First-principles data

| Crystal | Case | Method | Remark | Result |
|---|---|---|---|---|
| amorphous SiO2 with 4.1 OH/nm² | WF6 adsorbed on a full inhibitor layer of acetic acid (bound by AcOH + OH* → C2H3O2* + H2O; 3.4 per nm²), A = 1.45 nm² per cell | transition-state theory on HSE06-D3(BJ)//r2SCAN+rVV10 | not checked against measurements; one patch of a glass that a learned potential made; the slab has a lower form; with estimated vibrations | log10 of the rate constant for non-dissociative desorption in s⁻¹ at 250 °C 12.5 |
| amorphous Al2O3 with 7.2 OH/nm² | MoO2Cl2 adsorbed on a full inhibitor layer of hexafluoroacetylacetone (enol) (bound by Hhfac + OH* → C5HO2F6* + H2O; 2.7 per nm²), less one molecule per cell,, A = 1.11 nm² per cell | transition-state theory on optB88-vdW//r2SCAN+rVV10 | not checked against measurements; one patch of a glass that a learned potential made; the slab has a lower form; with estimated vibrations | log10 of the rate constant for non-dissociative desorption in s⁻¹ at 250 °C 12.3 |
| amorphous HfO2 with 6.7 OH per nm² | MoCl5 adsorbed on a full inhibitor layer of butylphosphonic acid (bound by BuPO3H2 + OH* → PC4H10O3* + H2O; 3.3 per nm²), 1.19 nm² cell | transition-state theory on r2SCAN+rVV10 | not checked against measurements; one patch of a glass that a learned potential made; the adsorbed precursor has a lower state, perhaps behind a barrier; with estimated vibrations | log10 of the rate constant for non-dissociative desorption in s⁻¹ at 250 °C 12.4 |
| 4H-SiC(0001), with one H on each top Si atom | bis(cyclopentadienyl)ruthenium adsorbed, 0.98 nm² cell | transition-state theory on HSE06-D3(BJ)//r2SCAN+rVV10 | not checked against measurements; on the hexagonally stacked one of this polytype's two terraces | log10 of the rate constant for non-dissociative desorption in s⁻¹ at 150 °C 10.9; log10 of the rate constant for non-dissociative desorption in s⁻¹ at 250 °C 11.9; log10 of the rate constant for non-dissociative desorption in s⁻¹ at 350 °C 12.6; log10 of the rate constant for non-dissociative desorption in s⁻¹ at 450 °C 13.0 |